Calculations on gaseous Ti2(iPr-amd)2Cl6 in the saturated vapor over solid Ti2(iPr-amd)2Cl6 (molecular crystal, space group P21/c, 2 formula units per primitive cell) with PBE0-D4//rev-vdW-DF2 (remark: the same calculation in rev-vdW-DF2 missed its lab check on differences between like compounds; melting and decomposition are ignored; this method overstates metal-organics' vapor pressures, on average over tenfold) yield a vapor mole fraction yi at P_sat = 1 Torr of 2.5e-09.
Calculations on gaseous GaC9H23N2 in the saturated vapor over solid Ga2(tBu)4(CH5N2)2 (CH5N2 has SMILES C[N-]N) (molecular crystal, space group P21/c, 2 formula units per primitive cell, hypothetical packing copied from the Al analogue, an ordered model of a disordered crystal) with r²SCAN-D4//rev-vdW-DF2 (remark: the same calculation in rev-vdW-DF2 missed its lab check on differences between like compounds; melting and decomposition are ignored; this method overstates metal-organics' vapor pressures, on average over tenfold) yield a vapor mole fraction yi at P_sat = 1 Torr of 0.00019.
Calculations on gaseous InC4H12Sb in the saturated vapor over solid In3(C2H6Sb)3(Me)6 (C2H6Sb has SMILES [CH3][Sb-][CH3]) (molecular crystal, space group P21/c, 4 formula units per primitive cell) with r²SCAN+rVV10//rev-vdW-DF2 (remark: the same calculation in rev-vdW-DF2 missed its lab check on differences between like compounds; melting and decomposition are ignored; a very soft mode may overstate the entropy and pressure) yield a vapor mole fraction yi at P_sat = 1 Torr of 0.0016.
With r²SCAN+rVV10//rev-vdW-DF2, we obtain for gaseous Ag4(C10H17N2)4 in the saturated vapor over solid Ag4(C10H17N2)4 (C10H17N2 has SMILES CC1(C)CC2CC(C)(C)[N-]C2=N1) (molecular crystal, space group Fddd, 2 formula units per primitive cell, an ordered model of a disordered crystal) (remark: the same calculation in rev-vdW-DF2 missed its lab check on differences between like compounds; melting and decomposition are ignored) a vapor mole fraction yi at P_sat = 1 Torr of 1.